| crystal | symmetry | theory | calculated Eg^dir [eV] | calculated band gap with SOC [eV] |
|---|---|---|---|---|
| Cd4Nb2O9 | P-3c1 | HSE06 hybrid DFT | 3.87 | 3.86 |